r2SCAN+U run on tetragonal Cr2AsO6 [P42/mnm] finished: shear modulus μ = 132 GPa, modulus of elasticity in tension = 336 GPa, Poisson ratio = 0.27, crystal density = 5.36 g/cc, bulk modulus = 242 GPa, universal anisotropic index = 1.1
DFT (r2SCAN) run on tetragonal Nb2V [I4/mmm] finished: shear modulus μ = 32.7 GPa, modulus of elasticity in tension = 91.5 GPa, Poisson ratio = 0.40, crystal density = 7.83 g/cc, bulk modulus = 153 GPa, universal anisotropic index = 1.0
DFT (r2SCAN) run on orthorhombic Ti2Co3Ni3 [Pmmm] finished: shear modulus μ = 110 GPa, modulus of elasticity in tension = 278 GPa, Poisson ratio = 0.27, crystal density = 8.13 g/cc, bulk modulus = 198 GPa, universal anisotropic index = 0.94
DFT (r2SCAN) run on monoclinic Ba3Zn2Sn2 [C2/m] finished: shear modulus μ = 13.2 GPa, modulus of elasticity in tension = 34.3 GPa, Poisson ratio = 0.30, crystal density = 5.27 g/cc, bulk modulus = 28.3 GPa, universal anisotropic index = 0.87